Calculated properties

[DFT-r2SCAN] amorphous Ga-Zn mixed oxide with a molar Ga-to-Zn ratio of 5:1, O atom (bonded to 1 Ga and 3 Zn; 3.07 Å from the defect) at interstitial H (charge -1; as H on metal; nearest metals Zn at 1.6 Å, Ga at 1.7 Å, Ga at 3.0 Å, Ga at 3.1 Å and Ga at 3.6 Å) (remark: such values missed their lab check; a learned potential made the glass; usually not the lowest form at this charge): electric quadrupole coupling constant C_Q of the O-17 nucleus = -3.99 MHz, quadrupolar asymmetry = 0.70